{"formula": "amorphous SiO2 with 4.1 OH/nm²", "case": "band of the O-H stretch of OH bonded to Si (2 modes per cell) at the reacting site after the step O-H* + O-MoOCl3* → (O)2MoOCl2* + HCl (earlier: MoOCl4 binds at O-H and loses Cl as HCl), 1.5 nm² cell", "xc": "rev-vdW-DF2", "remark": "such values missed their lab check in r2SCAN+rVV10; one small patch, and a learned potential made the glass; the product may have lower forms", "intensity-weighted band centre (harmonic) [1/cm]": 3715}